At the DFT-PBEsol level, Mo on Nb's site at the 1/2⟨111⟩ screw dislocation in Nb in Im-3m, cubic (dislocation with b = 1/2⟨111⟩ lying along ⟨111⟩, defect–image distance 8.5 Å along the line) shows a dNN(Mo) in the bulk of 2.79 angstrom and a Löwdin atomic charge on Mo (bulk) of 0.09 e.
According to DFT-PBEsol, Mo on Al's site at the 1/2⟨110⟩ 60° dislocation in Al in Fm-3m (Burgers vector 1/2⟨110⟩, line along ⟨110⟩, glide plane (111), one defect per 8.5 Å of line) has a dNN(Mo) in the bulk of 2.77 angstrom and a Löwdin atomic charge on Mo (bulk) of 0.12 e.